We ran hybrid DFT (HSE06) on As5 B1 Ga2 In2 (Cm) (-1% uniaxial strain along [100]) and found that its lattice parameter a is 13.11 Å, its length of lattice vector b is 3.978 Å, its unit-cell parameter c is 9.826 Å, its density is 5.557 g/cm³, its average nearest-neighbor distance is 2.341 Å and its smallest first-neighbour distance of indium is 2.570 Å. When Ba1 Bi1 N3 (Pm-3m) is calculated with DFT (r2SCAN), the ν_H is 0.338, the longitudinal sound speed in the polycrystalline material is 4.346 km s⁻¹, the transverse wave speed c_T in a polycrystalline solid is 2.152 km s⁻¹ and the Θ_D (elastic) is 280.9 K.